Computed values

At the PBE level, V2Rh3Sn2As (Pbam) shows a formation energy from the elements of -0.26 eV per atom.
At the PBE level, InNa7O4 (Cmmm) shows a formation energy from the elements of -0.99 eV per atom.
According to PBE, CO2 (P6222) has a formation energy from the elements of -0.56 eV per atom.
At the PBEsol level, HfGeO4 (R-3m) shows a formation energy from the elements of -2.34 eV per atom.
According to PBEsol, MgZnTe2 (Cm) (Cm order with 54% unlike pairs) (remark: doubtful: it includes the strain energy of another functional's geometry) has a formation energy from the elements of -0.58 eV per atom.
According to SevenNet-0 (machine-learned potential), WPdGe (P-62m) has a formation energy from the elements of -0.03 eV per atom.
At the LAK level, AuCuSn2 (R3) (remark: doubtful: it includes the strain energy of another functional's geometry) shows a formation energy from the elements of 0.06 eV per atom.
At the optB88-vdW level, PtNiSi2 (Pmn21) shows a formation energy from the elements of -0.48 eV per atom.
According to PBE, K4InTaCl12 (R-3m) has a formation energy from the elements of -1.78 eV per atom.
According to PBE, ordered Mg0.5Hg0.5S (P4/mmm) has a formation energy from the elements of -0.66 eV per atom.
At the AM05 level, ScBiFe2O6 (R3) (FM ordering) (remark: doubtful: it includes the strain energy of another functional's geometry) shows a formation energy from the elements of -1.69 eV per atom.
At the PET-OMat-S (machine-learned potential) level, Hf3Mo2Ga3 (P63/mcm) shows a formation energy from the elements of -0.39 eV per atom.
At the PBEsol level, TaWP2Cl2 (P-6m2) (remark: doubtful: it includes the strain energy of another functional's geometry) shows a formation energy from the elements of -0.11 eV per atom.
In experiments on SrZrO3 (Pnma), the formation enthalpy is -422.6 kcal/mol (298 K). At the PBE level, SrZrO3 (P4/mbm) shows a formation energy from the elements of -3.49 eV per atom.
At the r2SCAN level, Ta2NbP3 (P-6) shows a formation energy from the elements of -0.47 eV per atom.
According to PBE, TiNb2N3 (Immm) has a formation energy from the elements of -1.23 eV per atom.
According to PBE+U, Cr2Ag5O6 (P-31m) has a formation energy from the elements of -1.10 eV per atom.
According to PBEsol, Na2ZnSe2 (Ibam) has a formation energy from the elements of -0.91 eV per atom.
At the PET-OMat-S (machine-learned potential) level, TiMnB (Fmmm) shows a formation energy from the elements of -0.46 eV per atom.
At the rSCAN level, Ba2ZnTeO6 (Fm-3m) (remark: doubtful: it includes the strain energy of another functional's geometry) shows a formation energy from the elements of -2.22 eV per atom.
At the PBE+D3(BJ) level, AgCu2Sn (Pm) shows a formation energy from the elements of 0.08 eV per atom.
According to MACE-MPA-0+D3(BJ) (machine-learned potential), ordered AlTe0.25Se0.25S0.5 (P3m1) has a formation energy from the elements of -0.64 eV per atom.
At the PET-MAD-S 1.6 (machine-learned potential) level, Cs2HfWCl6 (P-3m1) shows a formation energy from the elements of -1.52 eV per atom.
According to r2SCAN, TiSiC2 (P3m1) has a formation energy from the elements of -0.24 eV per atom.